Relaxed structures from a DFT study of Si on Ga's site at the P core of the perfect 60° dislocation in GaP (F-43m)

They can include metastable forms and reference structures, such as a clean host or a free molecule. Learned potentials proposed many of the starting structures, and made any amorphous part.

The defect in the dipole's cell (Ga287P288Si, charge +1), relaxed in r2SCAN:
576
Lattice="18.2202 -18.9769 -0.8794 21.7806 18.9769 0.4988 0 0 15.4207" pbc="T T T"
P 23.85 -0.415 -0.227
P 22.121 -3.565 0.001
Ga 17.621 -2.765 -0.015
Ga 24.337 -2.759 0.005
P 20.067 -6.721 0.145
Ga 22.286 -5.934 0.125
P 15.469 -3.604 0.07
P 19.848 -16.205 0.192
Ga 15.502 -15.414 0.247
Ga 22.134 -15.408 0.191
P 22.297 -13.038 0.217
Ga 24.571 -12.281 0.234
Ga 17.865 -12.246 0.246
P 17.906 -9.885 0.247
P 24.623 -9.884 0.213
Ga 20.123 -9.087 0.203
P 26.881 -6.653 0.189
Ga 15.641 -5.952 0.203
P 29.168 -3.296 0.175
P 10.637 -0.685 0.246
P 15.65 -13.055 0.304
Ga 26.877 -9.077 0.252
Ga 29.135 -5.76 0.254
Ga 13.529 -9.122 0.36
P 13.474 -6.793 0.363
Ga 11.204 -2.938 0.369
P 11.33 -9.894 0.485
Ga 31.624 -2.634 0.47
Ga 9.1 -6.157 0.572
P 38.891 -0.415 0.636
P 6.881 -6.791 0.699
P 9.081 -3.84 0.665
P 32.248 -0.311 0.705
Ga 34.56 0.428 0.666
P 35.061 2.762 0.806
Ga 4.996 -2.729 0.858
Ga 33.12 6.769 0.925
P 5.512 -0.417 1.036
Ga 7.856 0.279 1.05
Ga 1.167 0.429 1.012
Ga 30.905 3.811 0.965
P 30.895 6.108 1.023
P 8.486 2.608 1.091
P 28.748 3.006 1.118
Ga 28.666 9.867 1.124
Ga 10.915 3.316 1.231
P 10.88 5.769 1.211
Ga 26.497 6.804 1.197
P 13.134 9.082 1.233
P 26.46 9.13 1.217
P 24.337 5.95 1.307
Ga 13.127 6.656 1.282
P 19.877 9.081 1.33
Ga 15.39 9.876 1.303
Ga 22.093 9.887 1.306
P 15.454 12.27 1.309
P 22.153 12.251 1.334
Ga 24.368 13.068 1.298
P 15.622 2.728 1.411
Ga 17.839 3.544 1.439
Ga 24.462 3.599 1.364
P 17.696 5.915 1.359
Ga 19.913 6.714 1.355
Ga 17.726 13.037 1.352
P 17.923 15.407 1.412
P 24.556 15.426 1.364
Ga 20.208 16.218 1.42
P 13.848 -0.51 1.493
P 22.314 2.752 1.451
Ga 16.007 0.371 1.587
P 20.525 -0.422 1.676
P 27.161 -0.34 1.701
Ga 22.694 0.404 1.661
P 18.756 -3.571 1.935
Ga 20.945 -2.77 1.899
P 25.574 -3.514 1.976
Ga 14.336 -2.808 1.972
Ga 27.829 -2.657 2.031
Ga 29.071 0.87 1.961
Ga 18.783 -15.401 2.128
Ga 21.191 -12.244 2.146
P 21.243 -9.873 2.133
Ga 23.485 -9.092 2.13
P 16.745 -6.739 2.132
P 23.449 -6.71 2.068
Ga 18.937 -5.931 2.065
Ga 25.686 -5.899 2.093
P 16.538 -16.228 2.162
P 18.951 -13.039 2.166
Ga 14.598 -12.238 2.246
P 27.999 -9.92 2.198
Ga 16.81 -9.092 2.179
P 30.269 -6.617 2.211
P 14.614 -9.898 2.275
Ga 12.375 -6.036 2.304
P 12.24 -3.717 2.29
Ga 10.223 -9.151 2.428
Ga 32.559 -5.885 2.352
P 32.718 -3.496 2.404
P 10.197 -6.838 2.485
Ga 35.066 -2.75 2.466
P 35.573 -0.413 2.583
Ga 37.859 0.407 2.573
Ga 5.839 -5.975 2.652
Ga 8.126 -2.954 2.688
Ga 31.362 0.693 2.675
P 5.929 -3.635 2.751
Ga 34.099 3.646 2.753
P 34.174 5.975 2.833
P 2.206 -0.394 2.931
P 31.898 2.965 2.862
P 8.765 -0.703 2.997
Ga 4.491 0.42 2.969
P 5.006 2.753 2.994
Ga 7.36 3.462 3.022
P 7.467 5.862 3.044
Ga 29.803 6.834 2.973
P 29.773 9.145 3.031
Ga 27.649 3.761 3.067
P 27.608 6.073 3.108
Ga 9.75 6.623 3.119
Ga 12.01 9.923 3.14
P 12.173 2.613 3.199
P 14.305 5.888 3.232
Ga 23.228 6.737 3.239
P 16.522 9.081 3.239
P 23.185 9.092 3.227
Ga 25.377 9.908 3.161
P 25.412 12.251 3.21
Ga 12.625 0.248 3.323
P 25.571 2.803 3.298
Ga 14.412 3.499 3.3
P 21.038 5.922 3.287
Ga 16.545 6.698 3.274
Ga 18.762 9.87 3.258
P 18.83 12.242 3.275
Ga 21.07 13.046 3.272
P 21.274 15.409 3.333
Ga 23.523 16.244 3.314
P 19.001 2.749 3.39
Ga 21.188 3.56 3.365
P 17.186 -0.425 3.563
P 23.849 -0.416 3.628
Ga 19.364 0.395 3.564
Ga 25.98 0.478 3.582
Ga 17.612 -2.765 3.837
P 15.457 -3.603 3.92
P 22.119 -3.566 3.856
Ga 24.336 -2.759 3.86
P 19.852 -16.208 4.046
Ga 22.138 -15.409 4.046
P 20.066 -6.721 4
P 26.882 -6.652 4.045
Ga 22.285 -5.935 3.98
P 29.168 -3.295 4.03
Ga 15.502 -15.414 4.103
P 22.298 -13.038 4.072
Ga 24.573 -12.284 4.087
Ga 17.865 -12.246 4.101
P 17.905 -9.885 4.102
P 24.624 -9.886 4.066
Ga 20.122 -9.087 4.059
Ga 26.878 -9.077 4.107
Ga 15.634 -5.95 4.057
Ga 29.135 -5.76 4.109
P 10.663 -0.657 4.118
P 15.649 -13.054 4.16
Ga 13.525 -9.117 4.216
P 13.467 -6.788 4.219
Ga 11.184 -2.924 4.246
P 11.324 -9.885 4.336
Ga 31.626 -2.634 4.325
Ga 9.102 -6.133 4.448
P 38.894 -0.416 4.49
Ga 34.56 0.429 4.522
P 6.883 -6.787 4.551
P 9.097 -3.845 4.56
P 32.248 -0.31 4.56
Ga 4.98 -2.743 4.707
P 35.06 2.764 4.662
Ga 30.905 3.813 4.82
Ga 33.117 6.776 4.778
P 5.52 -0.427 4.891
Ga 7.866 0.304 4.901
Ga 1.171 0.426 4.866
P 30.894 6.109 4.878
P 8.489 2.63 4.959
P 28.748 3.006 4.973
Ga 28.665 9.875 4.98
Ga 10.913 3.323 5.088
P 10.882 5.775 5.067
Ga 13.128 6.66 5.138
Ga 26.496 6.804 5.052
P 13.135 9.085 5.088
P 26.46 9.129 5.072
Ga 24.462 3.598 5.22
P 17.696 5.916 5.214
P 24.336 5.948 5.162
Ga 19.913 6.713 5.211
P 19.875 9.08 5.185
Ga 15.391 9.878 5.159
Ga 22.09 9.885 5.162
P 22.148 12.248 5.191
P 15.455 12.271 5.164
Ga 17.727 13.037 5.206
Ga 24.361 13.066 5.154
P 24.538 15.423 5.231
P 15.623 2.731 5.266
P 22.313 2.751 5.306
Ga 17.839 3.545 5.294
P 17.926 15.407 5.266
Ga 20.213 16.217 5.273
P 13.861 -0.507 5.354
Ga 16.013 0.374 5.447
P 20.523 -0.422 5.53
Ga 22.693 0.403 5.515
P 27.161 -0.34 5.555
P 18.75 -3.571 5.788
P 25.574 -3.514 5.831
Ga 14.345 -2.806 5.834
Ga 20.941 -2.77 5.753
Ga 29.071 0.87 5.814
P 23.449 -6.711 5.923
Ga 18.934 -5.93 5.919
Ga 25.686 -5.899 5.948
Ga 27.829 -2.657 5.885
P 16.54 -16.229 6.016
Ga 18.784 -15.403 5.981
P 18.952 -13.04 6.02
Ga 21.193 -12.244 6
P 21.243 -9.873 5.988
Ga 16.807 -9.09 6.034
Ga 23.486 -9.094 5.985
P 16.741 -6.737 5.986
Ga 14.596 -12.235 6.101
P 14.611 -9.894 6.131
P 27.999 -9.918 6.054
P 30.27 -6.616 6.067
Ga 12.371 -6.028 6.163
Ga 32.56 -5.884 6.207
P 12.253 -3.708 6.151
Ga 10.225 -9.155 6.29
P 10.2 -6.848 6.349
P 32.72 -3.496 6.259
Ga 35.07 -2.75 6.321
P 35.574 -0.413 6.437
Ga 37.86 0.406 6.427
Ga 5.84 -5.97 6.501
Ga 8.142 -2.967 6.54
Ga 31.361 0.694 6.53
P 5.935 -3.633 6.602
Ga 34.098 3.651 6.608
P 31.898 2.967 6.717
P 34.171 5.982 6.687
P 8.764 -0.704 6.848
P 2.206 -0.396 6.787
Ga 4.495 0.416 6.815
P 5.009 2.752 6.849
Ga 29.802 6.835 6.828
Ga 7.36 3.477 6.881
Ga 27.649 3.761 6.922
P 7.466 5.871 6.903
P 29.773 9.145 6.885
P 27.607 6.072 6.963
Ga 9.751 6.627 6.974
Ga 12.011 9.925 6.996
Ga 25.376 9.909 7.015
P 12.173 2.615 7.052
P 14.305 5.889 7.087
P 21.038 5.922 7.143
Ga 16.544 6.699 7.129
Ga 23.228 6.737 7.094
P 16.521 9.081 7.095
P 23.184 9.092 7.082
Ga 18.761 9.87 7.113
P 18.828 12.241 7.132
P 25.413 12.251 7.064
Ga 21.067 13.044 7.128
Ga 12.618 0.249 7.171
P 19.001 2.749 7.245
P 25.571 2.803 7.153
Ga 14.411 3.5 7.154
Ga 21.188 3.56 7.22
P 21.266 15.408 7.193
Ga 23.51 16.243 7.175
P 17.191 -0.425 7.421
Ga 19.367 0.395 7.42
Ga 25.98 0.478 7.437
P 23.849 -0.416 7.483
P 22.119 -3.566 7.709
Ga 17.614 -2.765 7.697
Ga 24.336 -2.759 7.714
Ga 22.285 -5.935 7.834
P 15.461 -3.602 7.783
P 19.851 -16.208 7.901
Ga 22.138 -15.409 7.898
P 22.298 -13.038 7.928
Ga 24.573 -12.283 7.947
P 24.624 -9.886 7.924
Ga 20.122 -9.087 7.913
P 20.066 -6.721 7.854
P 26.882 -6.652 7.9
Ga 15.634 -5.949 7.915
P 29.168 -3.295 7.885
Ga 15.502 -15.414 7.955
P 15.65 -13.055 8.013
Ga 17.865 -12.246 7.954
P 17.905 -9.885 7.955
Ga 26.878 -9.077 7.963
Ga 29.135 -5.76 7.964
P 10.659 -0.653 7.976
Ga 13.524 -9.114 8.073
P 13.465 -6.784 8.077
Ga 11.184 -2.919 8.1
P 11.324 -9.883 8.199
Ga 31.625 -2.634 8.179
Ga 9.103 -6.128 8.303
P 38.893 -0.416 8.346
P 6.884 -6.786 8.402
P 9.097 -3.84 8.439
P 32.249 -0.31 8.415
Ga 34.56 0.429 8.375
Ga 4.982 -2.744 8.549
P 35.061 2.764 8.514
Ga 33.117 6.778 8.637
P 5.518 -0.428 8.745
Ga 7.861 0.308 8.741
Ga 1.169 0.426 8.719
Ga 30.905 3.813 8.675
P 30.895 6.11 8.733
P 8.487 2.631 8.815
P 28.748 3.007 8.829
Ga 28.665 9.876 8.833
Ga 10.913 3.323 8.941
P 10.882 5.775 8.922
Ga 26.497 6.805 8.907
P 13.135 9.085 8.943
P 26.461 9.13 8.926
P 24.336 5.949 9.017
Ga 13.128 6.66 8.992
P 19.876 9.08 9.041
Ga 15.391 9.878 9.014
Ga 22.09 9.885 9.017
P 22.148 12.248 9.047
P 15.455 12.271 9.02
Ga 24.362 13.067 9.006
P 15.623 2.729 9.121
Ga 17.839 3.545 9.149
Ga 24.462 3.598 9.075
P 17.695 5.916 9.069
Ga 19.913 6.713 9.066
Ga 17.727 13.038 9.063
P 17.926 15.407 9.125
P 24.539 15.423 9.088
Ga 20.214 16.217 9.134
P 13.861 -0.509 9.205
P 22.314 2.751 9.162
Ga 16.014 0.373 9.302
P 20.526 -0.422 9.387
P 27.161 -0.34 9.411
Ga 22.694 0.404 9.371
P 18.758 -3.571 9.643
Ga 20.946 -2.77 9.608
P 25.574 -3.514 9.686
Ga 14.34 -2.805 9.695
Ga 27.829 -2.657 9.74
Ga 29.071 0.871 9.67
Ga 18.783 -15.401 9.835
P 21.243 -9.873 9.843
Ga 23.484 -9.092 9.84
P 16.746 -6.74 9.84
P 23.449 -6.709 9.778
Ga 18.937 -5.931 9.774
Ga 25.686 -5.899 9.803
P 16.538 -16.228 9.871
P 18.951 -13.038 9.875
Ga 21.192 -12.243 9.855
P 27.999 -9.921 9.909
Ga 16.81 -9.092 9.888
P 30.269 -6.617 9.922
Ga 14.598 -12.238 9.955
P 14.614 -9.898 9.982
Ga 12.372 -6.023 10.023
P 12.239 -3.703 10.018
Ga 32.559 -5.885 10.062
P 32.718 -3.496 10.114
Ga 10.223 -9.146 10.152
P 10.195 -6.832 10.215
Ga 35.066 -2.75 10.176
Ga 5.841 -5.973 10.348
P 35.573 -0.413 10.292
Ga 37.859 0.407 10.282
Ga 8.133 -2.946 10.399
Ga 31.362 0.693 10.384
P 5.935 -3.634 10.453
Ga 34.1 3.646 10.461
P 34.175 5.975 10.54
P 2.202 -0.394 10.643
P 31.898 2.965 10.572
P 8.769 -0.694 10.694
Ga 4.485 0.421 10.66
P 5.005 2.752 10.705
Ga 7.359 3.464 10.741
Ga 29.804 6.835 10.683
P 29.774 9.146 10.739
Ga 27.649 3.762 10.777
P 7.467 5.863 10.762
P 27.608 6.074 10.819
Ga 9.751 6.623 10.83
P 12.173 2.614 10.907
P 14.305 5.888 10.942
Ga 23.229 6.737 10.949
P 23.186 9.093 10.937
Ga 12.01 9.923 10.851
Ga 25.378 9.909 10.868
P 25.413 12.252 10.918
Ga 12.625 0.25 11.021
P 25.571 2.804 11.008
Ga 14.412 3.499 11.009
P 21.039 5.923 10.998
Ga 16.545 6.698 10.984
P 16.522 9.081 10.95
Ga 18.762 9.87 10.969
P 18.83 12.242 10.988
Ga 21.07 13.046 10.984
Ga 23.525 16.243 11.036
P 19.002 2.75 11.1
Ga 21.189 3.561 11.075
P 21.276 15.409 11.053
P 17.192 -0.425 11.276
P 23.85 -0.415 11.339
Ga 19.368 0.395 11.276
Ga 25.981 0.479 11.293
Ga 17.622 -2.765 11.549
P 15.472 -3.607 11.631
P 22.121 -3.565 11.566
Ga 24.337 -2.758 11.57
P 20.067 -6.721 11.71
Ga 22.286 -5.934 11.69
P 29.167 -3.296 11.74
P 19.848 -16.205 11.756
Ga 15.502 -15.414 11.811
Ga 22.134 -15.407 11.753
P 22.297 -13.037 11.782
Ga 24.571 -12.281 11.8
Ga 17.865 -12.247 11.81
P 17.906 -9.885 11.811
P 24.623 -9.884 11.778
Ga 20.123 -9.087 11.768
Ga 26.877 -9.077 11.818
P 26.881 -6.652 11.755
Ga 15.641 -5.953 11.768
Ga 29.134 -5.76 11.819
P 10.657 -0.636 11.834
P 15.65 -13.055 11.869
Ga 13.529 -9.122 11.925
P 13.474 -6.793 11.925
P 11.331 -9.895 12.047
Ga 11.19 -2.896 11.974
Ga 31.624 -2.634 12.035
Ga 9.097 -6.136 12.178
P 38.891 -0.415 12.201
Ga 34.559 0.428 12.231
P 6.882 -6.788 12.253
P 9.069 -3.816 12.344
P 32.248 -0.311 12.27
Ga 5.002 -2.736 12.398
P 35.061 2.762 12.37
Ga 30.905 3.811 12.53
Ga 33.12 6.768 12.488
P 5.502 -0.421 12.598
Ga 7.834 0.285 12.583
Ga 1.167 0.43 12.575
P 30.895 6.108 12.587
P 8.482 2.606 12.681
P 28.748 3.006 12.684
Ga 28.668 9.869 12.688
Ga 10.913 3.312 12.798
P 10.879 5.767 12.778
Ga 13.126 6.656 12.848
Ga 26.497 6.805 12.763
P 13.134 9.082 12.799
P 26.462 9.132 12.781
Ga 24.463 3.599 12.93
P 17.696 5.916 12.925
P 24.337 5.95 12.872
Ga 19.914 6.714 12.921
P 19.877 9.081 12.896
Ga 15.39 9.876 12.869
Ga 22.093 9.887 12.872
P 15.454 12.27 12.875
P 22.153 12.25 12.903
Ga 17.726 13.037 12.917
Ga 24.367 13.067 12.861
P 15.623 2.728 12.976
P 22.314 2.752 13.017
Ga 17.84 3.545 13.004
P 17.923 15.407 12.978
P 24.56 15.424 12.955
Ga 20.208 16.218 12.986
P 13.862 -0.514 13.058
P 20.526 -0.422 13.242
Ga 16.015 0.373 13.157
Ga 22.695 0.405 13.227
P 27.161 -0.34 13.266
P 18.757 -3.571 13.499
P 25.574 -3.514 13.541
Ga 14.363 -2.808 13.54
Ga 20.946 -2.769 13.465
Ga 29.071 0.87 13.525
P 23.449 -6.709 13.633
Ga 18.939 -5.931 13.63
Ga 27.829 -2.657 13.596
P 16.538 -16.228 13.727
Ga 18.782 -15.401 13.692
P 18.95 -13.038 13.731
Ga 21.191 -12.243 13.711
P 21.243 -9.873 13.699
Ga 16.811 -9.093 13.744
Ga 23.484 -9.091 13.696
P 16.747 -6.74 13.697
Ga 25.686 -5.899 13.659
Ga 14.598 -12.239 13.811
P 14.615 -9.899 13.839
P 27.998 -9.921 13.764
P 30.268 -6.618 13.777
Ga 12.385 -6.04 13.87
Ga 32.558 -5.885 13.917
P 12.27 -3.719 13.851
Ga 10.23 -9.172 13.996
P 32.717 -3.496 13.969
Ga 35.066 -2.75 14.031
P 10.213 -6.863 14.055
P 35.572 -0.413 14.148
Ga 37.858 0.407 14.138
Ga 5.867 -5.982 14.208
Ga 31.362 0.693 14.241
P 6.006 -3.607 14.313
Si 8.162 -2.993 14.264
Ga 34.1 3.646 14.318
P 31.898 2.965 14.427
P 34.174 5.975 14.397
P 8.731 -0.774 14.538
P 2.2 -0.392 14.498
Ga 4.483 0.423 14.527
Ga 29.803 6.832 14.538
P 5.001 2.755 14.559
Ga 7.352 3.47 14.591
Ga 27.649 3.761 14.632
P 7.465 5.866 14.614
P 29.774 9.143 14.595
P 27.608 6.072 14.674
Ga 9.75 6.622 14.684
Ga 12.009 9.923 14.706
Ga 25.386 9.918 14.725
P 12.171 2.601 14.764
P 14.303 5.883 14.797
Ga 16.543 6.696 14.839
Ga 23.232 6.742 14.804
P 16.521 9.079 14.805
P 23.192 9.1 14.792
Ga 18.761 9.869 14.824
P 18.828 12.241 14.842
P 25.427 12.269 14.774
Ga 21.068 13.045 14.838
Ga 12.613 0.235 14.871
P 25.571 2.803 14.863
Ga 14.411 3.493 14.865
Ga 21.19 3.563 14.93
P 21.041 5.925 14.853
P 21.268 15.409 14.903
Ga 23.511 16.247 14.884
P 19.002 2.751 14.955
P 17.191 -0.425 15.131
Ga 19.368 0.396 15.131
Ga 25.981 0.478 15.148
